Calculated properties

Calculations on tetragonal MgAs2 (space group I4_122, No. 98) with hybrid DFT (HSE06) yield a C44 of 27.05 GPa and a Poisson's ratio νH in the Hill approximation of 0.292. Calculations on wurtzite mercury(II) telluride (space group P6_3mc, No. 186) with DFT (r2SCAN) yield a C44 of 11.05 GPa, a Poisson's ratio νH in the Hill approximation of 0.349, a longitudinal sound velocity vl (polycrystalline) of 2.738 km s⁻¹, a polycrystalline transverse sound velocity of 1.320 km s⁻¹ and a Debye characteristic temperature from elastic data of 134.2 K. In experiments on HgTe (F-43m), the Poisson's ratio is 0.35 (290 K, Hill average from single-crystal stiffnesses), the longitudinal speed of sound is 2.76 km/s (298 K) and the Debye temperature is 141.5 K. With hybrid DFT (HSE06), we obtain for KBaSb (space group P63/mmc) a C44 of 16.98 GPa, a Poisson's ratio νH in the Hill approximation of 0.260, a longitudinal sound velocity vl (polycrystalline) of 3.162 km s⁻¹, a polycrystalline transverse sound velocity of 1.800 km s⁻¹ and a Debye characteristic temperature from elastic data of 175.6 K. Calculations on CsAlBiH (space group P3m1) with PET-MAD-S 1.6 (machine-learned potential) yield a C44 of 14.67 GPa, a Poisson's ratio νH in the Hill approximation of 0.238, a longitudinal sound velocity vl (polycrystalline) of 2.991 km s⁻¹, a polycrystalline transverse sound velocity of 1.754 km s⁻¹ and a Debye characteristic temperature from elastic data of 185.8 K. With EAM (force field), we obtain for tetragonal Ti2Pt (space group I4/mmm, No. 139) a C44 of 83.30 GPa, a maximum zone-centre phonon frequency ω_max of the modelled cell of 261.6 1/cm, a Poisson's ratio νH in the Hill approximation of 0.408, a longitudinal sound velocity vl (polycrystalline) of 4.429 km s⁻¹, a polycrystalline transverse sound velocity of 1.748 km s⁻¹ and a Debye characteristic temperature from elastic data of 229.7 K. With SevenNet-l3i5 (machine-learned potential), we obtain for tetragonal W2CoNi (space group I4/mmm, No. 139) a C44 of 136.1 GPa, a maximum zone-centre phonon frequency ω_max of the modelled cell of 249.4 1/cm and a Poisson's ratio νH in the Hill approximation of 0.381. Calculations on tetragonal Y2MoO2 (space group I4/mmm, No. 139) with SevenNet-0 (machine-learned potential) yield a C44 of 3.29 GPa, a maximum zone-centre phonon frequency ω_max of the modelled cell of 466.9 1/cm, a Poisson's ratio νH in the Hill approximation of 0.384, a longitudinal sound velocity vl (polycrystalline) of 4.104 km s⁻¹, a polycrystalline transverse sound velocity of 1.778 km s⁻¹ and a Debye characteristic temperature from elastic data of 220.5 K. Calculations on hexagonal Hf6GeBi2 (space group P-6, No. 174) with PET-MAD-S 1.6 (machine-learned potential) yield a C44 of 66.40 GPa, a maximum zone-centre phonon frequency ω_max of the modelled cell of 219.6 1/cm, a Poisson's ratio νH in the Hill approximation of 0.328, a longitudinal sound velocity vl (polycrystalline) of 3.558 km s⁻¹, a polycrystalline transverse sound velocity of 1.801 km s⁻¹ and a Debye characteristic temperature from elastic data of 214.3 K. With rev-vdW-DF2, we obtain for hexagonal bismuth selenide iodide (BiSeI) (space group P6_3mc, No. 186) a C44 of 8.94 GPa and a Poisson's ratio νH in the Hill approximation of 0.272. With SevenNet-l3i5 (machine-learned potential), we obtain for tetragonal TiPtPdAu (space group I-4m2, No. 119) a C44 of 65.95 GPa, a Poisson's ratio νH in the Hill approximation of 0.386, a longitudinal sound velocity vl (polycrystalline) of 4.207 km s⁻¹, a polycrystalline transverse sound velocity of 1.814 km s⁻¹ and a Debye characteristic temperature from elastic data of 242.2 K. Calculations on tetragonal molybdenum monoarsenide (MoAs) (space group I4_1md, No. 109) with PET-MAD-S 1.6 (machine-learned potential) yield a C44 of 87.85 GPa, a Poisson's ratio νH in the Hill approximation of 0.268, a longitudinal sound velocity vl (polycrystalline) of 5.768 km s⁻¹, a polycrystalline transverse sound velocity of 3.247 km s⁻¹ and a Debye characteristic temperature from elastic data of 424.8 K. Calculations on tetragonal HfVFeNi (space group P4mm, No. 99) with PET-OMat-S (machine-learned potential) yield a C44 of 44.13 GPa, a maximum zone-centre phonon frequency ω_max of the modelled cell of 263.6 1/cm, a Poisson's ratio νH in the Hill approximation of 0.364, a longitudinal sound velocity vl (polycrystalline) of 4.774 km s⁻¹, a polycrystalline transverse sound velocity of 2.209 km s⁻¹ and a Debye characteristic temperature from elastic data of 308.9 K. Calculations on tetragonal TiV3 (space group P4/nmm, No. 129) with PET-MAD-S 1.6 (machine-learned potential) yield a C44 of 17.99 GPa, a Poisson's ratio νH in the Hill approximation of 0.404, a longitudinal sound velocity vl (polycrystalline) of 4.999 km s⁻¹, a polycrystalline transverse sound velocity of 2.010 km s⁻¹ and a Debye characteristic temperature from elastic data of 278.4 K. Calculations on tetragonal LaPdGaN (space group P4/nmm, No. 129) with PET-OMat-S (machine-learned potential) yield a C44 of 54.57 GPa, a maximum zone-centre phonon frequency ω_max of the modelled cell of 537.8 1/cm, a Poisson's ratio νH in the Hill approximation of 0.313, a longitudinal sound velocity vl (polycrystalline) of 4.668 km s⁻¹, a polycrystalline transverse sound velocity of 2.438 km s⁻¹ and a Debye characteristic temperature from elastic data of 310.2 K. Calculations on rhombohedral CdSc2O (space group R-3m, No. 166) with SevenNet-l3i5 (machine-learned potential) (remark: doubtful: it relaxed to a cell whose proportions differ from the given one's by over 8%) yield a C44 of 60.05 GPa, a maximum zone-centre phonon frequency ω_max of the modelled cell of 429.5 1/cm, a Poisson's ratio νH in the Hill approximation of 0.345, a longitudinal sound velocity vl (polycrystalline) of 6.335 km s⁻¹, a polycrystalline transverse sound velocity of 3.085 km s⁻¹ and a Debye characteristic temperature from elastic data of 403.6 K. Calculations on rhombohedral NaCaCl3 (space group R3c, No. 161) with MACE-MPA-0 (machine-learned potential) yield a C44 of 12.51 GPa, a maximum zone-centre phonon frequency ω_max of the modelled cell of 223.5 1/cm, a Poisson's ratio νH in the Hill approximation of 0.302, a longitudinal sound velocity vl (polycrystalline) of 4.291 km s⁻¹, a polycrystalline transverse sound velocity of 2.286 km s⁻¹ and a Debye characteristic temperature from elastic data of 252.2 K.